Relaxed structures from a DFT study of cleavage through a sheet of Ti on Cu sites in the (100) plane of Cu (Fm-3m); 3.92 Ti per nm² or 1 per 4 primitive cells of the plane, neutral cell, cut between atomic planes 1.79 Å apart

They can include metastable forms, forms that only their symmetry keeps from distorting, and reference structures, such as a clean host or a free molecule. Many lattices were held, and may come from another functional. Learned potentials proposed many of the starting structures, and made any amorphous part.

A slab (31 Cu and 1 Ti atoms), relaxed in r2SCAN with the first 8 atoms held:
32
Lattice="5.0534 0 0 0 5.0534 0 0 0 25" pbc="T T F"
Cu 0 0 11.61
Cu 2.526 0 11.61
Cu 0 2.527 11.61
Cu 2.526 2.527 11.61
Cu 1.263 1.263 13.397
Cu 3.79 1.263 13.397
Cu 1.263 3.79 13.397
Cu 3.79 3.79 13.397
Cu 1.264 1.264 6.295
Cu 3.789 1.264 6.295
Cu 1.264 3.789 6.295
Cu 3.789 3.789 6.295
Cu 0 0 8.022
Cu 2.526 0 8.026
Cu 0 2.527 8.026
Cu 2.526 2.527 8.027
Cu 1.262 1.262 9.821
Cu 3.791 1.262 9.821
Cu 1.262 3.792 9.821
Cu 3.791 3.792 9.821
Cu 0 0 15.188
Cu 2.526 0 15.184
Cu 0 2.527 15.184
Cu 2.526 2.527 15.171
Cu 1.258 1.259 16.979
Cu 3.795 1.259 16.979
Cu 1.258 3.795 16.979
Cu 3.795 3.795 16.979
Cu 2.526 0 18.679
Cu 0 2.527 18.679
Cu 2.526 2.527 18.798
Ti 0 0 19.007

A slab (31 Cu and 1 Ti atoms, net moment 1.9 μB), relaxed in r2SCAN with the first 8 atoms held:
32
Lattice="5.0534 0 0 0 5.0534 0 0 0 25" pbc="T T F"
Cu 0 0 11.61
Cu 2.526 0 11.61
Cu 0 2.527 11.61
Cu 2.526 2.527 11.61
Cu 1.263 1.263 13.397
Cu 3.79 1.263 13.397
Cu 1.263 3.79 13.397
Cu 3.79 3.79 13.397
Cu 1.264 1.265 6.296
Cu 3.789 1.265 6.296
Cu 1.264 3.789 6.296
Cu 3.789 3.789 6.296
Cu 0 0 8.023
Cu 2.526 0 8.026
Cu 0 2.527 8.026
Cu 2.526 2.527 8.027
Cu 1.262 1.262 9.821
Cu 3.791 1.262 9.821
Cu 1.262 3.791 9.821
Cu 3.791 3.791 9.821
Cu 0 0 15.19
Cu 2.526 0 15.183
Cu 0 2.527 15.183
Cu 2.526 2.527 15.176
Cu 1.258 1.258 16.978
Cu 3.795 1.258 16.978
Cu 1.258 3.796 16.978
Cu 3.795 3.796 16.978
Cu 2.526 0 18.676
Cu 0 2.527 18.676
Cu 2.526 2.527 18.777
Ti 0 0 19.074

A periodic cell of the crystal with a sheet of the guest (Cu31Ti), relaxed in r2SCAN with its height free:
{"group": "P4/mmm", "cell": {"a": 5.053, "c": 14.486}, "sites": [["Cu", "1a", 0, 0, 0], ["Cu", "1c", 0.5, 0.5, 0], ["Cu", "1d", 0.5, 0.5, 0.5], ["Cu", "2e", 0, 0.5, 0.5], ["Cu", "2f", 0, 0.5, 0], ["Cu", "2g", 0, 0, 0.2487], ["Cu", "2h", 0.5, 0.5, 0.2447], ["Cu", "4i", 0, 0.5, 0.2475], ["Cu", "8r", 0.2492, 0.2492, 0.1235], ["Cu", "8r", 0.2529, 0.2529, 0.3718], ["Ti", "1b", 0, 0, 0.5]]}
